{"formula": "clean In0.5Ga0.5As(110) slab", "case": "1.46 nm² cell", "xc": "HSE06//r2SCAN+rVV10", "remark": "the alloy is an ordered stand-in", "highest occupied level of the slab's upper half (relative to vacuum) [eV]": -5.28, "lowest unoccupied level of the slab's upper half (relative to vacuum) [eV]": -3.83}
{"formula": "Ge(111):H with one H on every top-layer Ge atom, after uptake of 3.2 HCl per nm²", "case": "1.25 nm² cell", "xc": "HSE06//r2SCAN+rVV10", "remark": "a rebuilt layer, which a real surface needn't reach; r2SCAN+rVV10 missed its lab check on level shifts", "highest occupied level of the slab's upper half (relative to vacuum) [eV]": -5.31, "lowest unoccupied level of the slab's upper half (relative to vacuum) [eV]": -4.00}
{"formula": "a rearranged form of hydroxylated tetragonal SrTiO3(001), SrO-ended, with OH that bridge two Sr and lattice OH, after replacing 1.7 OH per nm² by Br", "case": "1.21 nm² cell", "xc": "HSE06//r2SCAN+rVV10", "highest occupied level of the slab's upper half (relative to vacuum) [eV]": -7.26, "lowest unoccupied level of the slab's upper half (relative to vacuum) [eV]": -3.50}
{"formula": "HF-modified α-Al2O3(1-102) (4.1 molecules/nm² adsorbed on the bare surface)", "case": "1.22 nm² cell", "xc": "HSE06//r2SCAN+rVV10", "highest occupied level of the slab's upper half (relative to vacuum) [eV]": -9.00, "lowest unoccupied level of the slab's upper half (relative to vacuum) [eV]": -2.24}
{"formula": "H-terminated 4H-SiC(000-1) (one H per top C atom) after adsorption of 8.1 H per nm²", "case": "0.98 nm² cell", "xc": "HSE06//r2SCAN+rVV10", "remark": "a rebuilt layer, which a real surface needn't reach; on the hexagonally stacked one of this polytype's two terraces; r2SCAN+rVV10 missed its lab check on level shifts", "highest occupied level of the slab's upper half (relative to vacuum) [eV]": -5.08, "lowest unoccupied level of the slab's upper half (relative to vacuum) [eV]": -1.58}
{"formula": "hydroxylated MgO(111) surface (13.1 bridging OH per nm²) after substitution of 6.6 OH per nm² with Br", "case": "0.92 nm² cell", "xc": "HSE06//r2SCAN+rVV10", "remark": "a rebuilt layer, which a real surface needn't reach", "highest occupied level of the slab's upper half (relative to vacuum) [eV]": -7.99}
{"formula": "Si(111):H with one H on every top-layer Si atom, after uptake of 2.6 HCl per nm²", "case": "1.15 nm² cell", "xc": "HSE06//r2SCAN+rVV10", "remark": "a rebuilt layer, which a real surface needn't reach; r2SCAN+rVV10 missed its lab check on level shifts", "highest occupied level of the slab's upper half (relative to vacuum) [eV]": -5.60, "lowest unoccupied level of the slab's upper half (relative to vacuum) [eV]": -3.78}
{"formula": "GaN(10-10) with one OH on each top Ga and one H on each top N, after 2.0 OH per nm² are replaced by Br", "case": "0.99 nm² cell", "xc": "r2SCAN+rVV10", "highest occupied level of the slab's upper half (relative to vacuum) [eV]": -7.01, "lowest unoccupied level of the slab's upper half (relative to vacuum) [eV]": -4.07}
{"formula": "H-terminated diamond(111) with one H per top C atom", "case": "0.88 nm² cell", "xc": "r2SCAN+rVV10", "highest occupied level of the slab's upper half (relative to vacuum) [eV]": -3.81, "lowest unoccupied level of the slab's upper half (relative to vacuum) [eV]": -0.70}
{"formula": "initially unmodified, bare monoclinic WO3(001) in which 0.9 O per square nanometre have each given way to 2 Cl", "case": "1.08 nm² cell", "xc": "HSE06//r2SCAN+rVV10", "highest occupied level of the slab's upper half (relative to vacuum) [eV]": -8.55, "lowest unoccupied level of the slab's upper half (relative to vacuum) [eV]": -6.59}
{"formula": "hydroxylated monoclinic HfO2(001) with 7.6 μ-OH per nm², after adsorbing 0.9 HCl/nm²", "case": "1.05 nm² cell", "xc": "r2SCAN+rVV10", "highest occupied level of the slab's upper half (relative to vacuum) [eV]": -6.88, "lowest unoccupied level of the slab's upper half (relative to vacuum) [eV]": -2.29}
{"formula": "anatase TiO2(001) following replacement of oxygen by fluorine on the bare surface, 10.9 O/nm² removed and 2 F added per O", "case": "1.28 nm² cell", "xc": "HSE06//r2SCAN+rVV10", "remark": "a rebuilt layer, which a real surface needn't reach; the starting surface has a lower form", "highest occupied level of the slab's upper half (relative to vacuum) [eV]": -10.40, "lowest unoccupied level of the slab's upper half (relative to vacuum) [eV]": -6.48}